First-principles data

When an interstitial F atom beneath the ScSi(010) surface with Sc termination (axes c < a < b, the most weakly bound atom of an adsorbed layer of 5.2 F atoms/nm² (3 per cell), with the others left on the surface, most stable site up to 2.15 Å deep) is calculated with rev-vdW-DF2, the F vibrational frequency (lowest of three modes, frozen lattice) is 195 1/cm, the second lowest of the three F normal-mode frequencies in a rigid host is 320 1/cm and the frozen-host frequency of the hardest of the three vibrational modes of the fluorine atom is 384 1/cm.
We ran rev-vdW-DF2 on the transition state for diffusion of F into the Ni-terminated δ-Ni2Si(100) surface (axes b < a < c, the most weakly bound atom of an adsorbed layer of 5.7 F atoms/nm² (3 per cell), with the others left on the surface, between its most stable site on the surface and that up to 2.15 Å deep) (remark: the saddle leads to a state with another adatom moved) and found that its lower of the two F vibrational frequencies perpendicular to the path (host atoms fixed) is 169 1/cm and its upper transverse-mode frequency of fluorine in the rigid-lattice approximation is 215 1/cm.
We ran rev-vdW-DF2 on F at a subsurface interstitial site of the Co/Si-terminated CoSi2(110) surface (weakest-bound F at 4.9 atoms/nm² (4/cell), most stable site at 2.15–4.3 Å depth, others still adsorbed) (remark: metastable, as a structure with another adatom moved lies lower) and found that its F vibrational frequency (lowest of three modes, frozen lattice) is 131 1/cm, its second lowest of the three F normal-mode frequencies in a rigid host is 281 1/cm and its frozen-host frequency of the hardest of the three vibrational modes of the fluorine atom is 341 1/cm.
We ran rev-vdW-DF2 on subsurface interstitial F under the Ru/Si-terminated CsCl-type RuSi(110) surface (weakest-bound F at 9.6 atoms/nm² (7/cell), most stable site at 2.15–4.3 Å depth, others still adsorbed) and found that its F vibrational frequency (lowest of three modes, frozen lattice) is 261 1/cm, its second lowest of the three F normal-mode frequencies in a rigid host is 284 1/cm and its frozen-host frequency of the hardest of the three vibrational modes of the fluorine atom is 558 1/cm.